At the HSE06 level, substitutional Co on the Mn site in FrRbMnF5 in Pmmm, orthorhombic (1 out of 4) shows a ΔE_sub of 1.82 eV. According to PET-OMAD-S (machine-learned potential), Ti3Rh in Cmcm, orthorhombic has a lowest optical phonon frequency at Γ (imaginary shown as negative) of 105.9 cm⁻¹.